compound & space group & method & result \\
\hline
hexagonal BeCaSi & P6_3/mmc & DFT (PBE) & net magnetic moment 0.00 μB per atom \\
Cd2V2O7 & C2/m & r2SCAN meta-GGA & density 4.71 g/cm³; energy above competing phases -41 meV/atom; cohesive energy 5.02 eV/atom \\
Si: the Si(001) surface with 1 Cl, 1 P and 4 H added, structure 4d4bd5 & - & PBEsol & energy from the start -4.03 eV \\
monoclinic MoHoSiB2 & P2_1/m & r2SCAN meta-GGA & volume 13.0 Å³ per atom \\